Calculated properties

PBE run on half-Heusler ZrCoSb (space group F-43m), tin incorporated on the antimony sublattice, 1 out of 8 (remark: doubtful: it includes the strain energy of another functional's geometry) finished: substitution energy = 0.99 eV
HSEsol run on galena (PbS) (space group Fm-3m), (001) surface, 5.9 Å film finished: electron affinity = 2.65 eV; vs observed: PbS (Fm-3m): electron affinity = 4.6 eV (300 K)
vdW-DF2 run on chalcopyrite MgSiAs2 (space group I-42d), germanium incorporated on the arsenic sublattice, 1 out of 16 finished: net spin moment of the cell = 1 μB, largest spin moment on one atom = 0.465 μB
PBE+D3 run on (11-20) phase III KNO3 surface, 11.0 Å slab finished: electron affinity = 2.94 eV
PET-OMat-S (machine-learned potential) run on (110) AuInSn2 surface (space group P4/mmm), 4.8 Å slab finished: surface energy = 0.37 J/m2
PBEsol run on Ga4AlN4P (space group R3m), neutral Ga vacancy (site 1 of 4), 30-atom cell finished: density of states within about 0.4 eV of the Fermi level = 0.074 states/eV per atom
PBE run on Sn3SiC4 (space group P-43m) finished: volume = 14.7 Å³/atom
RPBE run on (100) ferroelectric orthorhombic ZrO2 surface, 10.6 Å slab (remark: doubtful: the cells may differ in a second way, such as a distortion that only some of them made, so their differences needn't come from the stated change) finished: electron affinity = 3.02 eV; vs observed: ZrO2 (phase not stated): electron affinity = 2.07 eV